First-principles data

## gas-phase dissociative ionization e⁻ + Te(NHMe)(NEtMe) → Te(NHMe)⁺ + NEtMe + 2 e⁻
ωB97M-V//ωB97X-D3(BJ) results
remark: not checked against measurements; a ground state's spin is unsure; spin-contaminated
0 K thermochemical threshold energy: 9.53 eV

## reaction Rh(hfac)(CO)2* → Rh(hfac)(CO)* + CO* on Rh(211) precovered with 1.1 hfac per nm², 1.78 nm² cell, hfac: hexafluoroacetylacetonate
rev-vdW-DF2 results
remark: this method missed its lab check on clean surfaces' barriers; it binds differently on the clean surface
coverage-induced shift of the transition-state energy from its clean-surface value, both relative to the gas phase: 0.55 eV

## NO adsorbed on Ir(111) precovered with 1.9 (Cp) per nm², 1.61 nm² cell
rev-vdW-DF2 results
remark: the layer has a lower arrangement that the search missed
Bader charge on the adsorbate (net): -0.65 e
Δφ on adsorption: 0.17 eV
maximum harmonic vibrational wavenumber of the adsorbate: 1364 cm-1

## amorphous In-Zn-O with In:Zn = 5:1, O atom (bonded to 3 In and 1 Zn; 3.06 Å from the defect) at interstitial H (charge -1; as H on metal; nearest metals In at 1.8 Å, In at 2.1 Å, In at 2.8 Å, In at 3.1 Å and In at 3.2 Å)
HSE06 on r²SCAN geometries results
remark: such values missed their lab check; a learned potential made the glass; usually not the lowest form at this charge
¹⁷O quadrupolar coupling constant C_Q: 2.38 MHz

## the first intermediate in the aqueous cleavage of the Si-Si bond of Si(OH)3-Si(SiH3)2GeH3 (a cluster model of SiGe) by F⁻, 3 further explicit waters, etchant at 1 mol/L, associative path; at this point: adduct
ωB97M-V/SMD//B3LYP-D4 results
Wiberg bond index of the Si–Si bond to the leaving group: 0.81
IAO charge on the central Si atom: 1.61 e
IAO partial charge of the leaving silicon atom: -0.23 e
Wiberg bond order (WBO) of the new silicon–fluorine bond: 0.44

## 4H-SiC [P63mc], vanadium (V, which isn't a vacancy) on Si's site, 4H polytype, charge -1, spin 1, on the quasi-cubic site of Si, about C3v symmetry, nucleus: C with 3 Si at 1.85 Å and 1 V at 2.06 Å, 2.06 Å from the atom with the most spin
DFT-HSE06 results
A_iso(¹³C): -13.6 MHz
axial component b of the carbon-13 hyperfine tensor (A∥ = a + 2b): 0.62 MHz
spin-up minus spin-down electron count in the atom's Voronoi cell: 0.002 electrons
s contribution to the site's PAW-sphere spin magnetisation: -0.004 electrons
PAW-sphere p spin population of the atom: -0.018 electrons

## a Ga vacancy near the interface of Al2O3 on As-terminated In0.5Ga0.5As(001), 8.4 Å into the In0.5Ga0.5As from interface 2, the lower As-terminated (001) face of In0.5Ga0.5As against Al2O3, at a site bonded to 4 As
DFT-HSE06 results
remark: one site in one model; one charge is only metastable; the defect moves or rebonds away from this site; not converged with the cell's size; this method missed its lab check; includes rebonding
ΔQ (+1/-3): 24.0 amu^½ Å

## MoF6 adsorbed on the clean β-Si3N4(0001) surface, coverage 0.67 per nm², reacted: split into MoF3 (on N) and 3 × F (on Si), 3 Mo-F bonds opened
RPBE-D3//r²SCAN+rVV10 results
remark: not checked against measurements; the surface is metastable, as it has a lower form; other products may be lower
energy of reactive adsorption from the gas phase, negative for exothermic adsorption: -6.48 eV

## amorphous solid Ti48W12N40, structure obtained by quenching the liquid
LDA on PBEsol geometries results
remark: a learned potential made the glass
Fermi-level density of states: 0.52 states/(eV atom)

## hydroxylated α-phase Al2O3(0001) at 15.3 bridging OH per nm², reaction O-H* + Al2Cl6 → O-Al2Cl5* + HCl (first ligand exchange), calculated in a cell of 1.37 square nanometers
rev-vdW-DF2//r²SCAN+rVV10 results
remark: r2SCAN+rVV10 missed its lab check on barriers; a barrierless path may exist; a higher saddle may lie on the way
activation energy Ea measured from the adsorbed state: 1.12 eV
E(TS) − E(separated reactants): -2.00 eV

## interstitial Se inside the layer in free-standing monolayer WSe2 (2H) under 4% biaxial tension
DFT-HSE06 results
remark: depends on the cell's size; the same atoms are lower as another defect; such values missed their lab check
trap level Et − Ev (0/−): 1.58 eV
trap depth Ec − Et (0/−): -0.09 eV
(0/-1) charge transition level relative to the vacuum level: -4.01 eV

## free-standing (101) slab of tetragonal (P42/nmc) ZrO2 with 6 cation layers, bare, 1 Nb_Zr + 1 N_O per 45 Å² cell in the top cation layer, hkl on a = 3.6, b = 3.6, c = 5.2 Å
r²SCAN+rVV10 results
remark: not checked against measurements; the k-mesh can miss a band edge
IP (surface near the dopants): 6.81 eV
ionization energy I of the face farther from the dopants: 6.92 eV
EA (surface nearest the dopants): 2.82 eV
EEA at the face opposite the dopant side: 2.93 eV
calculated VBM–CBM gap (counting any surface states): 3.98 eV

## zinc-blende gallium monoarsenide, As vacancy paired with a substitutional Cu impurity at the Ga site, charge state -1
DFT-r2SCAN results
remark: the vacancy's electrons may be shared out unevenly
Ga Bader charge (one atom, 4.8 Å from the defect center): 0.66 e
Ga Bader charge (mean of 2 atoms, 4.9 Å from defect centre): 0.66 e
As Bader charge (mean of 2 atoms, 5.1 Å from defect centre): -0.67 e

## amorphous 3:2:1 indium-gallium-zinc oxide, O atom (bonded to 1 In and 2 Ga; 3.25 Å from the defect) at an O vacancy (charge 0; the missing O was bonded to 1 In and 2 Ga; nearest metals Ga at 1.5 Å, In at 1.9 Å, Ga at 2.2 Å, Ga at 3.4 Å and Ga at 3.5 Å)
DFT-r2SCAN results
remark: such values missed their lab check; a learned potential made the glass
¹⁷O quadrupolar coupling constant C_Q: 5.06 MHz
ηQ: 0.47

## α-cristobalite SiO2(101) surface with 4.9 single silanol groups/nm², reaction O-H* + GeCl4 + NH3 → O-GeCl3* + NH3·HCl (first ligand exchange), calculated in a cell of 1.63 square nanometers
rev-vdW-DF2//r²SCAN+rVV10 results
remark: not checked against measurements
binding energy of both co-adsorbed molecules before reaction, negative if bound: -1.17 eV
relative energy of the adsorbed product state before desorption (separated reactants = 0): -1.58 eV

## oxidative addition of N2H4 to Pt(CH3)2(cod) in the gas phase, giving Pt(CH3)2(NH2)2(cod), cod: 1,5-cyclooctadiene
PBE0-D3(BJ)//ωB97X-D3(BJ) results
remark: the same calculation in ωB97M-V missed its lab check on transition metals' reaction enthalpies; the path may end in a higher isomer of the product
ΔH of reaction at 298 K: 43.9 kJ/mol

## 2H-molybdenum(IV) sulfide [P6_3/mmc, #194], substitutional C impurity at the S site paired with a substitutional C impurity at the S site, 2H, exp. lattice constants, q = -1, D3h defect symmetry
DFT-HSE06 results
C–C bond length at the defect: 1.665 Å

## SiH3Cl* on Si-terminated NbSi2(10-12) precovered with 13.7 Si*/nm², 1.53 nm² of surface per periodic cell
r²SCAN+rVV10//rev-vdW-DF2 results
remark: the same calculation in rev-vdW-DF2 missed its lab check on clean surfaces; an adsorbed state may be short-lived; the layer has a lower arrangement that the search missed; it binds differently on the clean surface
adsorption energy relative to that on the clean surface (positive = destabilized): 0.65 eV

## unsupported (001) nanosheet comprising 6 cationic layers of antipolar Pbca-Hf0.5Zr0.5O2, (hkl) relative to a 10.0 Å × 5.2 Å × 5.1 Å cell, planes alternately Hf and Zr, adsorbate-free, 2 La on Hf sites with 1 V_O per 53 Å² cell, dopants one cation layer below the surface
PBEsol on r²SCAN+rVV10 geometries results
remark: the same calculation in r2SCAN+rVV10 missed its lab check; the doped film is only metastable with the dopants in the middle
relative energy of La at this site vs. the film center (negative if more stable here): -0.684 eV per La

## reaction MoO2(acac)2* → MoO2(acac)* + acac* on Mo(110) precovered with 24.0 B per nm², 1.75 nm² cell, acac: acetylacetonate
harmonic transition-state theory on rev-vdW-DF2 results
remark: this method missed its lab check on clean surfaces' barriers; a ligand has nearly left the adsorbed molecule; the search may have missed a lower arrangement of the layer; the saddle is mainly another motion than the bond's breaking; may be too fast, as any rise to the separated fragments isn't counted
log10 of the forward rate coefficient in s⁻¹ at 200 °C: 0.5
log10 of the forward rate coefficient in s⁻¹ at 300 °C: 2.8
log10 of the forward rate coefficient in s⁻¹ at 400 °C: 4.4

## ferroelectric Pca2_1 ZrO2(001) film sandwiched between Ti-terminated TiN(111) electrodes under short-circuit conditions, 8 cation planes thick, rock-salt TiN strained to fit the film, abrupt single-domain model, polarization counted from cubic fluorite, with 1 O removed for each outermost cation at its top interface, polarized away from the top interface
RPBE on r²SCAN+rVV10 geometries results
remark: not checked against measurements; a band edge is near the Fermi level in r2SCAN+rVV10, so carriers may spill into the film; electrons in the film probably pin an interface's barrier; a band edge is near the Fermi level in r2SCAN+rVV10, so carriers may spill into the film in the reference capacitor; electrons in the film probably pin an interface's barrier in the reference capacitor
n-type Schottky barrier shift at the top interface with respect to the stoichiometric case: 0.25 eV

## Cu (copper) [Fm-3m, #225], Ir_Cu-C_i pair, 108-site supercell, pair separation 3.16 Å, 3 common host neighbors, C coordinated by 6 Cu
DFT-r2SCAN results
change in total relaxation volume on association of the two defects: -0.4 Å³
maximum host-atom displacement: 0.13 Å
net Bader charge of iridium: -0.66 e
closest Ir-Cu contact: 2.53 Å
displacement of Ir from the ideal lattice site: 0.06 Å
net Bader charge of carbon: -0.91 e

## bond-breaking step CH3CH2I* → CH3CHI* + hydrogen adatom on ruthenium (0001) with a preadsorbed CO density of 9.8 nm⁻², 1.02 nm² of surface per periodic cell
RPBE//rev-vdW-DF2 results
remark: further bonds break past the saddle; the reactant is unbound in this method, so this means little
transition-state energy relative to the adsorbed reactant: 1.74 eV

## free-standing (100) slab of polar orthorhombic (Pca21) ZrO2 with 6 cation layers, polar axis c, 1×2 cell, bare, doped with 1 N for O and 1 F for O per 51 Å² cell, dopants in the middle layers
r²SCAN+rVV10 results
remark: not checked against measurements; the doped film is only metastable
layer-resolved mean bond-vector change on doping, cation layer 1 from either surface, face-averaged: 0.01 Å
layer-resolved mean bond-vector change on doping, cation layer 2 from either surface, face-averaged: 0.04 Å
layer-resolved mean bond-vector change on doping, cation layer 3 from either surface, face-averaged: 0.09 Å

## amorphous Al2O3 on monolayer WSe2, O atom (bonded to 1 H at 0.97 Å and 2 Al at 1.78 to 2.04 Å; 0.0 Å from the defect's centre; 1.7 Å into the amorphous Al2O3 from the interface) at an O dangling bond (backed by one Al) (charge -1; 1.7 Å into the amorphous Al2O3 from the interface) in a stack
HSE06 ΔSCF on HSE06+D3(BJ) geometries results
remark: atoms' shifts narrowly missed their lab check; one small model of the interface; includes a wider rearrangement of the stack; a bond of the stack has broken; the defect has rebonded away from its first site
defect-induced shift in the O 1s binding energy of the same atom: 0.37 eV

## Si(100)(2×1) with two H atoms per dimer (one on each Si), etch step (*Si)2(*SiH)Si• + Br2(g) → (*Si)2(*SiH)SiBr + Br(g) (the dangling bond taking Br from Br2), computational cell spanning 1.18 nm² in the surface plane
rev-vdW-DF2//r²SCAN+rVV10 results
remark: not checked against measurements; without the halogen atom's spin-orbit coupling
energy of the separated products relative to the separated reactants: -1.30 eV
relative energy of the adsorbed product state (separated reactants = 0): -2.01 eV

## Al atom dissolved interstitially in amorphous GeSe2, total charge +1, sample mean over the set of cells
DFT-r2SCAN results
remark: not checked against measurements; a learned potential made the glass; the guest binds to a flaw of the glass in some cells; charge or spin leaves the guest in some cells; a lower path may be missing
Em for migration 10 Å away from the lowest-energy site: 2.53 eV

## the aqueous cleavage of the Si-O bond of Si(CH2NH2)(OH)2-OSiH3 (a cluster model of a low-k film or a silane's monolayer) by H3PO4, 3 further explicit waters, etchant at 1 mol/L, associative path
B3LYP-D4/C-PCM results
remark: this method missed its lab check
increase in Gibbs energy at 25 °C across the pair of points setting the barrier in ωB97M-V: 65.9 kJ/mol

## paired Al_Zr and V_O at the 180° DW on (010) in o-ZrO2 (Pca2_1), same tetragonal distortion in both domains, no polar-layer offset, q = +1, complex at nonpolar parent coordinates (0, 0, 0) and (-0.25, -0.25, 0.25), 3-coordinate O site, 54 Å² of DW per complex, DW motion without O leaving its cation tetrahedron
LDA on r²SCAN+rVV10 geometries results
remark: not checked against measurements; the wall slides freely from some places; uncorrected for its images' field, which can attract the wall; may be far too low, as this method favours a form midway through the step
energy barrier for the DW to step through the point defect, easy direction of motion: 0.013 eV
activation energy for the domain wall to step through the defect (harder direction): 0.471 eV

## CHNC(ads) on Pt(111)
rev-vdW-DF2 results
Bader charge on the adsorbate (net): -0.18 e
work function change upon adsorption at one adsorbate per 1.29 nm²: -0.20 eV
maximum harmonic vibrational wavenumber of the adsorbate: 3018 cm-1

## H/Ge(001)-(2×1), reaction Si2H6(g) + H* → SiH3* + SiH4(g) (exchange with a surface group; the molecule's Si atom gives one of its own H atoms to the leaving group, and takes the surface's) at a surface Sn atom next to Ge, cell cross-section 2.56 nm² parallel to the surface
RPBE//r²SCAN+rVV10 results
remark: not checked against measurements
Ea from the adsorbed state: 1.55 eV
apparent barrier referenced to separated reactants: 1.88 eV
activation energy of the reverse reaction starting from the adsorbed products: 2.07 eV
energetic span δE, max(Ej − Ei) with state j after state i, desorption included: 1.88 eV

## post-reactive complex for InF3 + SiCl4 → InClF2 + SiCl3F (ligand exchange, gas phase), in the singlet electronic state
r²SCAN-D4//ωB97X-D3(BJ) results
remark: not checked against measurements
relative enthalpy at 298 K (vs. separated reactants): -151.4 kJ/mol